DFT results

HSE06 predicts that tetragonal PrZnSbO (P4/nmm) (remark: 4f levels left out) has a calculated energy gap of 0.75 eV.
r²SCAN predicts that tetragonal KCd2Ge2 (I4/mmm) has a K_0 of 45 GPa.
r2SCAN+rVV10 predicts that a (221) slab of orthorhombic Hf4O (Cmce) has a work function Φ of 3.94 eV.
r2SCAN+U predicts that CuCrTeO6 (P42nm) has a cell volume per atom of 10.3 Å3/atom.
r2SCAN+U (on a learned potential's structures, which DFT didn't relax again where its forces were small, with any size correction from that potential's own relaxations) gives orthorhombic ScGa(PO4)2 (Pmc21) an interstitial H migration barrier along the lowest-energy path of 0.249 eV.
r²SCAN gives a (101) slab of orthorhombic MgIrSi (Pnma) an E_surf of 1.42 J m⁻².
r²SCAN gives hexagonal BaSm4Si3O12Se (P63) a K_0 of 109 GPa.
r2SCAN+rVV10 gives tetragonal EuZnSn3 (I4mm) a calculated energy gap of 0.00 eV.
r2SCAN+U gives triclinic Ca8Cr7SbF40 (P-1) a heat of formation of -3.49 eV per atom.
r²SCAN gives orthorhombic Cs2MgTe2 (Ibam) a shear modulus of elasticity of 6 GPa and a tensile modulus of 15 GPa.
r2SCAN+U predicts that a (111) slab of cubic Sr15PbCo8Nb8O48 (F-43m) (NM calculation) has an E_surf of 1.74 J m⁻².
r²SCAN predicts that ZrTi2O6 (C2/m) has a cell volume per atom of 11.5 Å3/atom.